DFT results

crystal & case & functional & remark & a (constrained to the monolayer lattice constant a$_{ML}$) [angstrom] & electrostatic potential step Δφ across the slab (vacuum above minus below) [mV] & P_2D (out of plane, positive upward) [pC/m] \\
\hline
5-layer stack of BN in Ab Ca Ab Bc Ca stacking & sites lettered from the bottom, anions in capitals & DFT (LDA) & not checked against measurements & 2.489 & 295.2 & 2.614 \\